DFT results

## W4Mo3 [R-3m], +2.4% biaxial strain in the (0001) plane
GGA-PBEsol results
DOS within ~0.2 eV of EF: 0.518 states/eV per atom
energy difference ΔE with respect to the unstrained lattice: 27.64 meV/atom
average of the two in-plane principal stresses (tension taken as positive): 11.57 GPa

## Co1 Ir1 [#156]
r²SCAN results
DOS within ~0.2 eV of EF: 1.070 states/eV per atom
Fermi-surface average of vF: 3.237 10⁵ m/s
spin polarization near the Fermi level: -20.15 %
largest single-site spin moment (m_max): 2.098 μB

## Cr1 Mo2 N4 Ta1 [#164]
GGA-PBEsol results
DOS within ~0.2 eV of EF: 0.452 states/eV per atom
G_Hill: 229.0 GPa
Hill Young's modulus EH: 569.1 GPa
single-crystal elastic constant C11: 634.0 GPa
single-crystal elastic constant C12: 223.7 GPa
single-crystal elastic constant C13: 204.4 GPa

## Co1 Ir1 Mn1 Pb1 [#216]
MS0 results
DOS within ~0.2 eV of EF: 0.370 states/eV per atom
Fermi-surface average of vF: 5.574 10⁵ m/s
spin polarization near the Fermi level: 37.09 %
largest single-site spin moment (m_max): 3.709 μB

## Pd4 Ta1 [#87], with the lattice vectors of TaNi4
SOGGA11 results
DOS within ~0.2 eV of EF: 0.682 states/eV per atom

## As2 Au2 Ba1 Pb1 [#164]
GGA-PBEsol results
DOS within ~0.2 eV of EF: 0.155 states/eV per atom

## Hf3 In3 Ir1 Pd1 [#174], +1% biaxial strain parallel to (11-20)
r²SCAN results
DOS within ~0.2 eV of EF: 0.357 states/eV per atom
average of the two in-plane principal stresses (tension taken as positive): 1.865 GPa

## Ba1 In6 Si2 [#123], with the lattice vectors of BaIn6Al2
HSE03+SOC results
DOS within ~0.2 eV of EF: 0.478 states/eV per atom

## La1 Pd1 [#63]
DFT-LDA results
DOS within ~0.2 eV of EF: 0.769 states/eV per atom
Fermi-surface average of vF: 4.731 10⁵ m/s

## Ta3Cr2 [I4/mmm], +3.6% biaxial strain in the (001) plane, other dimensions held
r²SCAN results
DOS within ~0.2 eV of EF: 1.210 states/eV per atom
energy difference ΔE with respect to the unstrained lattice: 58.12 meV/atom
average of the two in-plane principal stresses (tension taken as positive): 15.52 GPa

## TaCu5 [P-62m], +1% uniaxial strain along [0001]
GGA-PBEsol results
DOS within ~0.2 eV of EF: 0.418 states/eV per atom
energy difference ΔE with respect to the unstrained lattice: 0.794 meV/atom
axial stress under uniaxial loading (tensile positive): 2.500 GPa

## Hf2 Pd1 Sb3 [#115]
DFT-LDA results
DOS within ~0.2 eV of EF: 0.517 states/eV per atom